Formula & Space group & Case & Functional & Remark & Result \\
\hline
Hf$_3$VO$_8$ & C2/m & - & SCAN & - & maximum site-projected spin moment 0.990 Bohr magnetons \\
KZnCrF6 & Imma & - & r2SCAN & - & maximum site-projected spin moment 2.870 Bohr magnetons \\
VCuI$_2$F & C2/m & under 1.5 GPa pressure & PBEsol & doubtful: differences from other cells or methods may come from unequal k-meshes, smearings or other settings & maximum site-projected spin moment 1.884 Bohr magnetons \\
brannerite-type MnV$_2$O$_6$ & C2/m & (010) biaxial strain, ε$_∥$ = -3%, ε$_⊥$ = 0 & PBEsol & - & maximum site-projected spin moment 4.001 Bohr magnetons; mean in-plane normal stress in the tension-positive convention -7.757 GPa \\